According to MACE-MPA-0 (machine-learned potential), As(Te) (next to 1 Cd and 3 Zn) in CdZn5S3Te3 (P3m1, No. 156) (site fraction 1/9) has an energy of substitution of 0.65 eV.

According to vdW-DF-C09, TaNbN2(100) surface (Imm2, No. 44) (8.9-Å-thick slab) (remark: doubtful: it includes the strain energy of another functional's geometry) has an E_surf of 3.70 J m-2.

According to PET-OMat-S (machine-learned potential), the (11-20) surface of Ga4AlP5 (R3m) (5.8 Å film) has an E_surf of 0.82 J m-2.

According to revPBE+D3(BJ), rutile SnO2(001) surface (6.4-Å-thick slab) has an electron affinity χ of 6.40 eV. When SnO2 (P42/mnm) is measured, the electron affinity is 4.8 eV.

At the rSCAN level, Rb2ScTlCl6 (Fm-3m, No. 225) (remark: doubtful: it includes the strain energy of another functional's geometry) shows an E_f of -2.11 eV/atom.

At the DFT (PBE) level, TaNiSi(110) surface (F-43m, No. 216) (6.0-Å-thick slab) shows an average DOS within approximately ±0.2 eV of the Fermi level of 0.641 states/eV per atom.

At the DFT (LDA) level, an ultrathin sheet of bulk Janus 3R-MoSSe (layer count 3) (remark: doubtful) shows an E_vac − E_VBM of 5.80 eV.

At the PBE+D3(BJ) level, the (010) surface of AlBNP (Cm) (6.1 Å film) shows a calculated smallest valence-to-conduction band gap at the same k-point of 1.275 eV.

According to rev-vdW-DF2, orthorhombic CrB(001) surface (8.7-Å-thick slab) has a workfunction of 4.99 eV. Experimentally, CrB (Cmcm) has a work function of 3 eV (thermionic emission).

At the DFT (r2SCAN) level, PtNiGeSi(100) surface (Pmn2_1, No. 31) (3.6-Å-thick slab) shows a density of states at the Fermi level of 0.674 states/eV per atom.

At the DFT (r2SCAN) level, NiPd3Ge2Si2 (Pm) (remark: doubtful: it includes the strain energy of another functional's geometry) shows an E_f of -0.41 eV/atom.

According to DFT (PBEsol), a slab model of the (010) surface of TiSi (thickness of about 8 Å, with substitution of the outermost Ti by Zr) has an average DOS within approximately ±0.2 eV of the Fermi level of 0.694 states/eV per atom.